First-principles data

* SiAsH (R-3, no. 148): DD-r2SCANH with spin-orbit coupling calculated band gap 3.0 eV
* MoLiKO4 (P63, no. 173): an optimally tuned hybrid with spin-orbit coupling calculated band gap 7.7 eV